| Formula | Symmetry | Functional | Formation energy per atom [eV atom⁻¹] |
|---|---|---|---|
| Hf4Fe5Al | P4/mmm | r²SCAN | -0.14 |